Calculated properties

At the LAK level, C on O's site in a stack of amorphous Al2O3 between TaN(001) electrodes with 4.8 more O per nm² (2.1 Å from the electrode's outer plane at interface 1, at a site bonded to 2 Al + 1 Ta, 8.0×10¹³ per cm²) (remark: one site in one model; only its sign was checked against measurements) shows a Δφ$_{bn}$ (positive if EWF rises) of 0.15 eV.
According to transition-state theory on ωB97M-V//r2SCAN+rVV10, the reaction O-H* + Si3H8 → O-SiH2(SiH3)* + SiH4 on OH-terminated amorphous Al$_{2}$O$_{3}$ (7.2 OH nm⁻²) (1.11 nm² supercell, gas pressure 10 Pa) (remark: r2SCAN+rVV10 missed its lab check on sticking probabilities; a higher saddle may lie on the way; includes a surface proton's move; one patch of a glass that a learned potential made; other bonds change too; the slab has a lower form; with estimated vibrations) has a decadic logarithm of the rate coefficient in s⁻¹ for reaction out of the adsorbed state at 250 °C of 1.1.
According to r2SCAN+rVV10, polar orthorhombic (Pca21) HfO$_{2}$ with Ca on 3.12% of the cation sites and compensating vacancies on 1.56% of the O sites ((001) film, +3% biaxial strain, Hf$_{31}$CaO$_{63}$ SQS cell, single domain, axis 1 = long axis, axis 3 ∥ P (fluorite reference)) (remark: not checked against measurements) has an elastic modulus C11 of 139 GPa, an elastic modulus C22 of 341 GPa, an elastic modulus C33 of 333 GPa, an elastic modulus C23 of 92 GPa, an elastic modulus C13 of 32 GPa and an elastic modulus C12 of 19 GPa.
At the r2SCAN level, a Zn atom (bonded to 4 O; 2.48 Å from the defect) at interstitial H (charge -1; as a hydroxyl; nearest metals Zn at 2.5 Å, Ga at 2.6 Å, Ga at 2.6 Å, Zn at 2.7 Å and In at 3.0 Å) in a-InGaZnO$_{4}$ (remark: such values missed their lab check; a learned potential made the glass; it may ionize in a larger cell; metals trap two of the electrons, and in HSE06 such forms are almost never as stable as charge +1; includes a lasting rearrangement of the glass) shows a ⁶⁷Zn quadrupole coupling constant (C_Q) of 19.3 MHz and a quadrupole asymmetry parameter η of 0.78.
At the r2SCAN+rVV10 level, the reaction O-Hf(NEtMe)3* → O-HfH(NEtMe)2* + MeN=CHMe (β-hydride elimination; following O-H* + Hf(NEtMe)4 → O-Hf(NEtMe)3* + HNEtMe; the grafted Hf is bonded to one O and one OH of the surface) on α-cristobalite SiO2(101) with 4.9 single silanols per nm² (1.63 nm² cell) shows an interatomic distance of the newly created Hf-H bond in the reaction product of 1.93 Å.
At the optB88-vdW//rev-vdW-DF2 level, AlH(CH$_{3}$)$_{2}$Cl(ads) → AlH(CH$_{3}$)$_{2}$(ads) + Cl(ads) on CoAl(110) with mixed Al/Co termination (remark: the same calculation in rev-vdW-DF2 missed its lab check; no saddle, as the path falls straight to the products; further bonds break past the saddle; the top lies below the separated reactants or products) shows an E$_{a}$ along the proposed path (from the adsorbed reactant) of -0.08 eV.
At the B3LYP-D4/C-PCM level, the first transition state in the aqueous cleavage of the Si-Ge bond of SiH(OH)2-GeH3 (a cluster model of SiGe) by OH⁻ (3 further explicit waters, etchant at 1 mol/L, associative path; at this point: Si-O forms) shows a silicon–germanium separation along the bond to the leaving group of 2.392 Å, an imaginary-mode frequency ν$_{i}$ (magnitude) of 185 cm⁻¹, a d(Si–O) of the forming bond of 2.363 Å and a ∠(incoming group···central atom–leaving group) of 80 degrees.
At the ωB97M-V without VV10//ωB97X-D3(BJ) level, gaseous YS (name: yttrium monosulfide) shows a μ of 6.44 D.
At the transition-state theory on rev-vdW-DF2//r2SCAN+rVV10 level, the reaction Hf(NMe2)4 → Hf(NMe2)3* + NMe2* (Hf(NMe2)4 = tetrakis(dimethylamido)hafnium) on TiN(100) (clean surface) (1.16 nm² supercell, gas pressure 10 Pa) (remark: this method missed its lab check on sticking probabilities; crowded by its periodic images; the product can fall back, so it assumes a further step that takes 1 s; with estimated vibrations) shows a log10 of the net turnover frequency in s⁻¹ at 150 °C, neglecting competing reactions of -8.1, a log10 of the net turnover frequency in s⁻¹ at 250 °C, neglecting competing reactions of -6.9, a log10 of the net turnover frequency in s⁻¹ at 350 °C, neglecting competing reactions of -6.3 and a log10 of the net turnover frequency in s⁻¹ at 450 °C, neglecting competing reactions of -8.1.
According to PBE0-D3(BJ) on r2SCAN+rVV10 geometries, one H2 molecule in HfO$_{2}$ (amorphous) (energetically preferred site in one glass model, centered 2.18 Å from the nearest atom of the unperturbed network, closest approach H–O at 1.97 Å) (remark: not checked against measurements; a learned potential made the glass; for the intact gas, which may also react with the glass) has a solution energy (relative to the free gas, negative if bound) of 0.06 eV.
At the ωB97M-V//PBE0-D3(BJ) level, the gas-phase reaction Y(OtBu)3 → Y(OH)(OtBu)2 + Me2C=CH2 (remark: not checked against measurements) shows a ΔH‡ (298 K), one step of 274.8 kJ/mol, a single-step barrier height in Gibbs free energy at 298 K and 1 bar of 276 kJ/mol, a single-step barrier height in Gibbs free energy at 500 K and 1 bar of 277 kJ/mol and a single-step barrier height in Gibbs free energy at 700 K and 1 bar of 279 kJ/mol.
According to r2SCAN+rVV10, an O atom (bonded to C and Ti; one of 4 alike) of gaseous tetrakis(tert-butoxo)titanium (Ti(OtBu)4) (molecule in isolation) has a d(O–C) of 1.42 Å and a d(O–Ti) of 1.80 Å.